First-principles data

compound & space group & case & theory & remark & result \\
\hline
Ta5CoRu5Pt & Imm2 & [010], [001] shear strain component = +4.5% & DFT (r2SCAN) & - & mean density of states in a window of roughly ±0.4 eV centred on EF 0.697 states/eV per atom; E_strain 10.07 meV/atom; τ 4.807 GPa \\
CoAu3In3Sn & Pmm2 & spins antiparallel between neighbouring (100) planes & DFT-PBEsol & - & mean density of states in a window of roughly ±0.4 eV centred on EF 0.573 states/eV per atom; highest spin magnetic moment among all atomic sites 0.000 Bohr magnetons; relative energy (reference: run with ferromagnetic initial moments) 2.18 meV per Co atom \\
NbSnTeS2Se & Cm & - & rVV10 & - & mean density of states in a window of roughly ±0.4 eV centred on EF 0.383 states/eV per atom \\
AgIr2Cu21 & P2/m & - & hybrid DFT (HSE06) & - & mean density of states in a window of roughly ±0.4 eV centred on EF 0.319 states/eV per atom \\
TiZr3S4Se4 & P3m1 & external pressure of 1 GPa & rev-vdW-DF2 & - & mean density of states in a window of roughly ±0.4 eV centred on EF 0.269 states/eV per atom \\
Fe2Co2Cu5Au3 & Cm & - & hybrid DFT (HSE06) & - & mean density of states in a window of roughly ±0.4 eV centred on EF 0.264 states/eV per atom; degree of spin polarisation around EF -15.98 %; highest spin magnetic moment among all atomic sites 3.256 Bohr magnetons \\
C3Te2 & Cmce & external pressure of 8 GPa & optPBE-vdW & - & mean density of states in a window of roughly ±0.4 eV centred on EF 0.405 states/eV per atom \\
FeIr3 & Pm-3m & (111) in-plane biaxial strain of +1.5% & BEEF-vdW & - & mean density of states in a window of roughly ±0.4 eV centred on EF 1.098 states/eV per atom; highest spin magnetic moment among all atomic sites 2.596 Bohr magnetons \\
Sr4Ru2CoNiSi4 & P1 & - & SG4 & - & mean density of states in a window of roughly ±0.4 eV centred on EF 0.622 states/eV per atom \\
C6H12AgN2O8 & P-1 & - & rev-vdW-DF2 & doubtful: the average over energy may be far from the value at the Fermi level itself, and can even change the other way & mean density of states in a window of roughly ±0.4 eV centred on EF 0.097 states/eV per atom \\
ZnHg3P8 & C2/m & (100) in-plane biaxial strain of +1.5% & rVV10 & doubtful: a label or description may not fit the structure that was computed & mean density of states in a window of roughly ±0.4 eV centred on EF 0.173 states/eV per atom; E_strain 2.224 meV/atom; average in-plane normal stress (+ tensile, − compressive) 1.117 GPa \\
MgCdScN & P2/m & - & DFT-PBEsol & - & mean density of states in a window of roughly ±0.4 eV centred on EF 0.724 states/eV per atom \\